First-principles data

According to EAM (force field), Ti2W2Cu (No. 8) (-1% [010] uniaxial strain) (remark: doubtful: it relaxed to a cell whose proportions differ from the given one's by over 8%) has an energy relative to the unstrained cell of 0.845 meV/atom and a uniaxial stress, positive in tension of -1.682 GPa. At the PET-OMat-S (machine-learned potential) level, lutetium(III) nitride (No. 225) (+1.6% (001) biaxial strain) shows an energy relative to the unstrained cell of 7.792 meV/atom and a mean in-plane stress, positive in tension of 5.624 GPa. At the PET-OMAD-S (machine-learned potential) level, RhHgPb4 (No. 97) (+0.75% [100] uniaxial strain) shows an energy relative to the unstrained cell of 0.206 meV/atom and a uniaxial stress, positive in tension of 0.356 GPa. At the DFT-LDA level, ordered PbS0.75Se0.25 (No. 65) (-3% (001) biaxial strain) shows an energy relative to the unstrained cell of 16.94 meV/atom and a mean in-plane stress, positive in tension of -3.872 GPa. According to PET-MAD-S 1.6 (machine-learned potential), SnSi5 (No. 11) (-1% (001) biaxial strain) has an energy relative to the unstrained cell of 2.301 meV/atom and a mean in-plane stress, positive in tension of -1.660 GPa. At the rigid-ion Morse (force field) level, ordered Zr0.5Ti0.5O2 (No. 8) (+2% (001) biaxial strain) (remark: doubtful) shows an energy relative to the unstrained cell of 10.80 meV/atom and a mean in-plane stress, positive in tension of 5.997 GPa. According to GGA-PBEsol, a 2D form of ordered Ge0.5Sn0.5SSe (uniaxial ε = -2.4% along the shortest lattice translation) has an energy relative to the unstrained cell of 5.341 meV/atom and a uniaxial stress, positive in tension of -1.878 N/m. According to DFT-LDA, Cd6Se5Te (No. 146) (uniaxial ε_[0001] = +2%, ε⊥ = 0) (remark: doubtful) has an energy relative to the unstrained cell of 2.684 meV/atom.